{"compound": "Ag2BaMgO8Ta2", "space_group": "P-3, trigonal", "method": "r2SCAN", "volumetric mass density [g/cm³]": 7.020, "average nearest-neighbor distance [Å]": 2.012, "a-axis lattice constant [Å]": 5.694, "unit-cell parameter c [Å]": 7.306, "mean distance between the tantalum site and the 4 closest atoms [Å]": 1.862}
{"compound": "MnNi7", "space_group": "I4/mmm, tetragonal", "method": "MEAM (force field)", "arithmetic mean of the Voigt and Reuss shear moduli [GPa]": 81.86, "Young's modulus E in the Hill approximation [GPa]": 213.7, "elastic modulus C11 [GPa]": 250.9, "elastic modulus C12 [GPa]": 147.5, "elastic modulus C13 [GPa]": 148.7, "elastic modulus C33 [GPa]": 252.2}
{"compound": "CGeSi8", "space_group": "R3m, rhombohedral", "method": "HSE06", "volume [Å³ per atom]": 18.4}
{"compound": "Ge4PdRu7", "space_group": "P-3m1, trigonal", "method": "HSE06", "N(E) within ~0.4 eV of EF [states/eV per atom]": 0.308, "spin polarization near EF [%]": 26.57, "highest spin moment of any atom [μ_B]": 2.112}